Computed values

CH3CH(CH3)OH(a) → CH3CH(CH3)O(a) + H(a) on Ru(0001) precovered with 1.3 hexafluoroacetylacetonato ligands/nm², 1.59 nm² cell, hfac: hexafluoroacetylacetonate by RPBE//rev-vdW-DF2 (remark: the barrier may be too high, as the path starts above the reactants' lowest state) -> forward activation barrier from the adsorbed reactant 1.19 eV